Computed values

Task: estimate the r²SCAN+D4 result for monoclinic NbSmO₄.
Answer: average volume per atom 12.8 Å³ per atom